Calculated properties

Within r2SCAN, MgRh4Ga3 in Pmmm is found to have a CIELAB lightness L* of 76, an a* value of 0.00, a color parameter b* of 0.00 and a CIELAB chroma C* of 0.00.
Within r2SCAN, Y2Pd2In3 in #12 is found to have an In 5p orbital occupancy per atom of 2.3 and a DOS-weighted average of E − EF over occupied In 5p states of -2.84 eV.
Within r2SCAN+U, K2MnVCl6 in #14 is found to have an E_VBM − E_VBM(opposite spin) of 2.12 eV and an opposite-spin conduction band edge above the CBM of 0.43 eV.
Within r2SCAN, BaCu3Si2 in C2/m is found to have a mean Bader charge on barium atoms of 1.18 e, a mean Bader charge on copper atoms of -0.17 e and a mean Bader charge on silicon atoms of -0.34 e.